| Formula | Space group | System | Method | Remark | Result |
|---|---|---|---|---|---|
| LaPtPb2Si | I4mm | -1.2% uniaxial strain along [110] | PET-OMAD-S (machine-learned potential) | - | E(ε) − E(0) 0.603 meV per atom; σ (uniaxial, tension positive) -0.713 GPa |
| tetragonal lanthanum iron silicide (LaFeSi) | P4/nmm | ε_biax = +1.5% in the (100) plane | SevenNet-0 (machine-learned potential) | - | E(ε) − E(0) 3.403 meV per atom; average of the two in-plane principal stresses (tension taken as positive) 1.779 GPa |
| orthorhombic Al₃N₂As | Cmc2₁ | (001)-plane biaxial strain: +2.25%, cell clamped out of plane | PET-OMAD-S (machine-learned potential) | - | E(ε) − E(0) 14.32 meV per atom; average of the two in-plane principal stresses (tension taken as positive) 7.245 GPa |
| rutile ruthenium dioxide | - | under +3% shear between [110] and [001] | PET-OMAD-S (machine-learned potential) | - | E(ε) − E(0) 2.943 meV per atom; σ_shear 3.067 GPa |
| rhombohedral antimony | - | under +3% shear between [112̄0] and [0001] | HSE06+D3(BJ) | - | E(ε) − E(0) 4.177 meV per atom; σ_shear 1.755 GPa |
| orthorhombic C₂N₂S | Pbca | ε_biax = +1% in the (100) plane | rVV10 | - | E(ε) − E(0) 0.244 meV per atom; average of the two in-plane principal stresses (tension taken as positive) 0.224 GPa |
| trigonal ordered Mg₀.₅Cd₀.₂₅Zn₀.₂₅S | P3m1 | ε_biax = +2.4% in the (0001) plane | MACE-MPA-0 (machine-learned potential) | - | E(ε) − E(0) 8.048 meV per atom; average of the two in-plane principal stresses (tension taken as positive) 2.252 GPa |
| tetragonal tungsten germanide (W₅Ge₃) | I4/mcm | ε_biax = -2% in the (001) plane | MACE-MPA-0 (machine-learned potential) | - | E(ε) − E(0) 20.17 meV per atom; average of the two in-plane principal stresses (tension taken as positive) -11.53 GPa |
| La3Ru2Ge3 | C2/m | +2% biaxial strain in the (010) plane, other dimensions held | PET-OMAD-S (machine-learned potential) | - | E(ε) − E(0) 8.803 meV per atom; average of the two in-plane principal stresses (tension taken as positive) 2.964 GPa |
| Au8Ag | I4/mmm | +0.5% uniaxial strain along [110] | PET-OMat-S (machine-learned potential) | - | E(ε) − E(0) 0.022 meV per atom; σ (uniaxial, tension positive) 0.123 GPa |
| monoclinic ZrSn₂S₄Se₂ | C2/m | ε_biax = +1.5% in the (001) plane | r²SCAN+D3(BJ) | - | E(ε) − E(0) 4.610 meV per atom; average of the two in-plane principal stresses (tension taken as positive) 2.052 GPa |
| rhombohedral InAl₃BAs₅ | R3m | under +2.25% shear between [112̄0] and [11̄00] | mBEEF | doubtful: the k-mesh, or the interpolation on it, may be too coarse | E(ε) − E(0) 1.355 meV per atom; σ_shear 0.923 GPa |
| tetragonal SiGe₄C₃ | I4̄2m | ε_biax = +3% in the (100) plane | GFN1-xTB (tight binding) | - | E(ε) − E(0) 16.16 meV per atom; average of the two in-plane principal stresses (tension taken as positive) 5.524 GPa |
| orthorhombic V-Pd compound VPd₅ | Cmmm | ε_biax = -2.4% in the (100) plane | MEAM (force field) | - | E(ε) − E(0) 10.60 meV per atom; average of the two in-plane principal stresses (tension taken as positive) -5.112 GPa |
| hexagonal strontium calcium tin silicide (Sr₆Ca₆SnSi₅) | P6̄ | ε_biax = +1.5% in the (0001) plane | PBEsol | - | E(ε) − E(0) 2.996 meV per atom; average of the two in-plane principal stresses (tension taken as positive) 1.087 GPa |
| tetragonal Pt-Pd-Au compound PtPd₂Au | P4/mmm | ε_biax = +3% in the (001) plane | LDA | doubtful | E(ε) − E(0) 11.45 meV per atom |
| cubic uranium rhenium oxide (U₃ReO₁₂) | Im3̄m | ε_biax = +2.25% in the (110) plane | PET-OMat-S (machine-learned potential) | - | E(ε) − E(0) 10.04 meV per atom; average of the two in-plane principal stresses (tension taken as positive) 4.008 GPa |
| cubic strontium titanate | Pm3̄m | ε_biax = -2.4% in the (111) plane | optB88-vdW | - | E(ε) − E(0) 17.07 meV per atom; average of the two in-plane principal stresses (tension taken as positive) -9.657 GPa |
| cubic cesium lead chloride | Pm3̄m | ε_biax = -3% in the (001) plane | MACE-MPA-0 (machine-learned potential) | - | E(ε) − E(0) 12.44 meV per atom; average of the two in-plane principal stresses (tension taken as positive) -1.884 GPa |
| cubic Cs₂PoI₆ | Fm3̄m | ε_biax = +4.5% in the (110) plane | PBEsol | - | E(ε) − E(0) 10.56 meV per atom; average of the two in-plane principal stresses (tension taken as positive) 0.744 GPa |
| Pt3Al | Pm-3m | -1% biaxial strain in the (111) plane | PET-MAD-S 1.6 (machine-learned potential) | - | E(ε) − E(0) 3.842 meV per atom; average of the two in-plane principal stresses (tension taken as positive) -4.164 GPa |
| Cu2Al5 | R-3m | +1.6% biaxial strain in the (0001) plane | SevenNet-l3i5 (machine-learned potential) | - | E(ε) − E(0) 2.659 meV per atom; average of the two in-plane principal stresses (tension taken as positive) 1.738 GPa |
| tetragonal Ba₂Pt₄GeSb₃ | P4̄m2 | ε_biax = +2.4% in the (110) plane | r2SCAN | - | E(ε) − E(0) 9.273 meV per atom; average of the two in-plane principal stresses (tension taken as positive) 2.533 GPa |
| tetragonal ordered K₀.₅Na₀.₅TlCl₄ | I4̄ | ε = -3% along [100], all other strain components zero | MACE-MPA-0 (machine-learned potential) | - | E(ε) − E(0) 1.929 meV per atom; σ (uniaxial, tension positive) -0.688 GPa |